## triclinic ordered Ga2Se0.5S0.5Te2 (No. 1)
WC results
remark: doubtful: it includes the strain energy of another functional's geometry
energy of mixing from Ga2SeTe2 and Ga2STe2 in the Cc structure: 0.554 meV/atom